HSE06 predicts that P_F in cubic calcium fluoride (CaF2) (#225) has a distance from the P atom to its nearest neighbour, F (charge +1) of 1.74 Å, a displacement of the P atom from the lattice site (charge +1) of 0.47 Å, a distance from the P atom to its nearest neighbour, F (charge 0) of 1.89 Å, a displacement of the P atom from the lattice site (charge 0) of 0.40 Å, a distance from the P atom to its nearest neighbour, Ca (charge -1) of 2.55 Å and a displacement of the P atom from the lattice site (charge -1) of 0.00 Å.